{"formula": "monoclinic Y4Fe2InGe4", "sg": "C2/m", "xc": "r²SCAN", "closest Fe–Ge contact distance [Å]": 2.51, "NN Ge–Ge separation [Å]": 2.57, "closest Y–Ge contact distance [Å]": 2.91, "closest In–Ge contact distance [Å]": 3.01}
{"formula": "Tl2PtBr2Cl4", "sg": "I4/mmm", "xc": "r2SCAN with spin–orbit coupling", "spin splitting of the valence band [meV]": 0.00, "valence-band spin-splitting coefficient α [eV Å]": 0.00, "conduction-band spin splitting [meV]": 0.00, "spin-splitting strength α in the conduction band [eV Å]": 0.00}
{"formula": "orthorhombic MgNi5As2", "sg": "Immm", "xc": "r²SCAN", "electronic density of states at the Fermi level N(E_F) [per eV per atom]": 0.59}
{"formula": "tetragonal MnAu8", "sg": "I4/mmm", "xc": "r2SCAN with spin–orbit coupling", "MAE density [MJ/m³]": 0.36, "E_MCA [meV per magnetic atom]": 0.35}
{"formula": "tetragonal MgNiPd4Ga2", "sg": "P4/mmm", "xc": "r²SCAN", "electronic density of states at the Fermi level N(E_F) [per eV per atom]": 0.19}
{"formula": "monoclinic Li2PbSiSeS3", "sg": "Cm", "xc": "r2SCAN shifted to the HSE06 gap with spin–orbit coupling", "refractive index at 589 nm for light polarized at 27° to a": 3.01, "b-axis refractive index at 589 nm": 3.03, "index of refraction at 589 nm for light polarized 12° from the c-axis": 3.44}
{"formula": "Rh4SiB", "sg": "C2/c", "xc": "r²SCAN", "real part of the dielectric constant at a wavelength of 633 nm": -8.0, "ε_2 at 633 nm": 19}
{"formula": "(H3O)2HfF6", "sg": "P-3m1", "xc": "r2SCAN+rVV10", "energy separation ΔE to the next valence band [eV]": 0.00}